DFT results

rhombohedral Ga2O3 [R-3c, No. 167], decohesion between adjacent (0001) planes, corundum structure, cleaved between layers 0.60 Å apart, both surfaces Ga-terminated by DFT (r2SCAN) (remark: not checked against measurements) => relaxed work of separation W_sep in the 1×1 surface cell (both surfaces combined) 2.45 J m⁻², rigid W_sep (both faces together, unrelaxed) 5.33 J m⁻², theoretical cohesive strength for rigid-block separation 38.4 GPa, displacement jump at peak traction 0.53 Å, unrelaxed cleavage energy per broken bond 1.20 eV
cubic Fe [Im-3m, No. 229], (100) cleavage with H occupying interstitial sites on the fracture plane, Γ_H = 3.22 nm⁻² (1 per 4 primitive 2D cells), cell charge q = 0, cleaved between atomic planes spaced by 1.39 Å by DFT-PBEsol (remark: not checked against measurements) => Griffith work of fracture after relaxation (both fracture surfaces together) 5.79 J m⁻²
cubic Rh [Fm-3m, No. 225], (111) cleavage through a layer of substitutional Cu on Rh sites, Γ_Cu = 4.0 nm⁻² (1 per 4 primitive 2D cells), cell charge q = 0, cleaved between atomic planes spaced by 2.19 Å by RPBE on rescaled r2SCAN geometries (remark: not checked against measurements; may be of another magnetic state) => Griffith work of fracture after relaxation (both fracture surfaces together) 3.45 J m⁻²
tetragonal TiAl3 [I4/mmm, No. 139], decohesion between adjacent (100) planes, D022, cut plane spacing 1.91 Å, mixed Ti+Al termination on both fracture surfaces by RPBE on rescaled r2SCAN geometries (remark: not checked against measurements; may be of another magnetic state) => relaxed work of separation W_sep in the 1×1 surface cell (both surfaces combined) 3.38 J m⁻², rigid W_sep (both faces together, unrelaxed) 3.39 J m⁻², σ_max of the rigid traction–separation curve (estimated at the r²SCAN peak position) 22.0 GPa